Calculated properties

* hexagonal PbTaSe2 in No. 187: r2SCAN+rVV10 largest principal plasma frequency 5.00 eV, ħω_p,max − ħω_p,min 2.50 eV
* monoclinic NaLi4InO4 in No. 13: r2SCAN+rVV10 cell volume per atom 9.5 Å3/atom
* monoclinic KZnVO4 in No. 9: DFT-r2SCAN ρ_calc 3.21 g/cm3, formation energy ΔEcp relative to the most competing phases 7 meV atom⁻¹, atomization energy per atom 4.92 eV/atom
* monoclinic KNaTiO3 in No. 15: r2SCAN+rVV10 (remark: without LO-TO splitting) highest-frequency Γ mode without LO–TO splitting 812 cm⁻¹
* tetragonal HgWO4 in No. 88: r2SCAN+rVV10 magnetic moment per atom 0.00 μB per atom
* CaMgBiAs in I4/mmm: r2SCAN+rVV10, from the optical spectrum free-carrier plasma energy 4.07 eV
* Y2Cu2SnSi in P3m1: DFT-r2SCAN enthalpy of formation -0.66 eV/atom
* hexagonal Ta2CS2 in No. 194: DFT-r2SCAN lowest plasma energy ħω_p over all polarisations 0.86 eV, total solar absorptance of a smooth, flat surface 55 %, −ε1/ε2 at 633 nm 0.00, reflectance R at λ = 633 nm 46 %, light transmittance τv of a layer of thickness 10 nm under daylight illumination 31 %
* CrMoO6 in C2: r2SCAN+rVV10 enthalpy of formation -1.79 eV/atom
* cubic RbTeO3 in No. 225: DFT-r2SCAN magnetic moment per atom 0.00 μB per atom
* tetragonal CaIr2Si2 in No. 139: r2SCAN+rVV10, from the optical spectrum free-carrier plasma energy 4.59 eV
* rhombohedral NaPbF3 in No. 161: DFT-PBEsol enthalpy of formation -2.46 eV/atom
* hexagonal Nb3N4 in No. 176: DFT-r2SCAN total solar absorptance of a smooth, flat surface 54 %, −ε1/ε2 at 800 nm 0.00, reflectance R at λ = 800 nm 49 %, light transmittance τv of a layer of thickness 10 nm under daylight illumination 38 %, variation of reflectance R with polarisation at 800 nm 1 points, intermediate-to-maximum principal plasma frequency ratio 1
* Mg2PI in R-3m: DFT-HSE06 calculated energy gap 3.03 eV
* Sr3OI4 in P-1: r2SCAN+rVV10 cell volume per atom 36.3 Å3/atom
* monoclinic SrAl2O4: DFT-r2SCAN largest principal effective mass of holes 14.97 m0, separation ΔE between the top valence band and the next lower band at the hole band edge 0.13 eV, minimum interband spacing to the next-higher band over near-edge electron states 1.91 eV, smallest separation ΔE_min to the next band for near-edge hole states 0.00 eV, energy of the lowest opposite-spin conduction state above the conduction band minimum 0.00 eV, splitting between the spin-up and spin-down valence band maxima 0.00 eV
* wurtzite-derived Zn3MoN4, temperature: 300: DFT-r2SCAN LTC in the direction of easiest heat flow at 300 K from the phonon Boltzmann equation at the r2SCAN level 35.50 W/m-K, lattice contribution to the thermal conductivity at 300 K (directional average, single isotope per element, r2SCAN + BTE) 34.69 W/m-K, r2SCAN BTE 4ph share of heat-carrying phonon scattering at T = 300 K 7 %, phonon MFP at 50% of cumulative κL at 300 K from the Boltzmann transport equation with r2SCAN 215.0 nm
* cubic perovskite SrSiO3: DFT-HSE06 enthalpy of formation -2.82 eV/atom [measured: SrSiO3 (C2/c): formation enthalpy = -1633.9 kJ/mol (298 K)]
* L12 LaPb3 in No. 221: DFT-r2SCAN enthalpy of formation -0.55 eV/atom [measured: formation enthalpy = -49.18 kcal/mol, or -0.5332 eV/atom (AuCu3 type, 298 K, DTA)]
* CsBi2ClF6 in Imm2: r2SCAN+rVV10, under hydrostatic pressure bulk modulus K under hydrostatic loading 30 GPa
* orthorhombic MoPN in No. 31: DFT-r2SCAN ρ_calc 6.30 g/cm3, formation energy ΔEcp relative to the most competing phases 97 meV atom⁻¹
* rhombohedral Bi2HgTe4 in No. 166: rev-vdW-DF2 cell volume per atom 32.8 Å3/atom
* orthorhombic Y3P in No. 62: DFT-r2SCAN cell volume per atom 26.7 Å3/atom
* hexagonal YbCuSi in No. 194: DFT-r2SCAN (remark: the magnetic order is undecided) magnetic moment per atom 0.00 μB per atom